crystal	space group	case	theory	remark	surface energy [J/m²]
Ir₂Ti	Cmmm	(010)-oriented surface, 11.8 Å film	LDA	doubtful: it includes the strain energy of another functional's geometry	3.3
BaMgO2	Pnma	(001) surface, 6.0 Å film	PBEsol	-	0.8
BiY₂SbO₈	Cmmm	(010)-oriented surface, 7.2 Å film	PBEsol	-	0.6
AlAu	P4/nmm	(001)-oriented surface, 21.0 Å film	LDA	doubtful: it includes the strain energy of another functional's geometry	1.1
Au₂Sc₃Mg	P4/mmm	(110)-oriented surface, 9.7 Å film	PBEsol	-	1.2
CuAgBa₂	R3m	(112̄0)-oriented surface, 4.6 Å film	SG4	doubtful: it includes the strain energy of another functional's geometry	0.5
BiGaNi₂Hf₂	I4̄2d	(100)-oriented surface, 8.5 Å film	r2SCAN	-	1.8
ZnMg₄Ca₂	R3̄m	(0001)-oriented surface, 22.2 Å film	vdW-DF2	-	0.4
MoCs₂OBr₅	I4mm	(100)-oriented surface, 15.0 Å film	LDA	doubtful: it includes the strain energy of another functional's geometry	0.1
AlAuTa₂	P4mm	(110)-oriented surface, 8.0 Å film	WC	doubtful: it includes the strain energy of another functional's geometry	2.2
Pd₃Pt	I4/mmm	(100)-oriented surface, 5.8 Å film	PBEsol	-	2.0
RhTi₅Sb₂	I4/mcm	(101)-oriented surface, 6.9 Å film	r2SCAN	-	1.7
ordered In₀.₅Al₀.₅P₀.₅Sb₀.₅	Cc	(010)-oriented surface, 17.0 Å film	PBEsol+D3(BJ)	doubtful: it includes the strain energy of another functional's geometry	0.9
CuAgCo₂	R3̄m	(112̄0)-oriented surface, 5.2 Å film	HSE06	doubtful: it includes the strain energy of another functional's geometry	1.0
RhLaMgGe₂	I4̄m2	(100)-oriented surface, 8.3 Å film	PBEsol	-	1.3
GaAg₂PdY₄	R3̄m	(101̄0)-oriented surface, 7.2 Å film	HSE06	doubtful: it includes the strain energy of another functional's geometry	1.2
BaCu2P4	Fddd	(010) surface, 7.5 Å film	PBEsol	-	0.8
Ca₄Sb₂N	I4/mmm	(100)-oriented surface, 9.5 Å film	HSE06	doubtful: it includes the strain energy of another functional's geometry	0.7
PtCo₄Ir	P3̄m1	(101̄0)-oriented surface, 9.0 Å film	PET-OMat-S (machine-learned potential)	-	2.2
Sm2SbO2	I4/mmm	(101) surface, 3.7 Å film	PBEsol	-	0.8
3R-calcium digermanide	R3̄m	(112̄0)-oriented surface, 9.9 Å film	r2SCAN+rVV10	doubtful: it includes the strain energy of another functional's geometry	1.1
AuInSb	P3m1	(11-20) surface, 6.1 Å film	r2SCAN+SOC	doubtful: it includes the strain energy of another functional's geometry	0.5
gersdorffite-Pca21 (nickel sulfarsenide)	-	(010)-oriented surface, 11.2 Å film	PET-OMat-S (machine-learned potential)	doubtful: a label or description may not fit the structure that was computed	0.6
MnSr₃N₃	P6₃/m	(0001)-oriented surface, 5.2 Å film	vdW-DF	doubtful: it includes the strain energy of another functional's geometry	0.8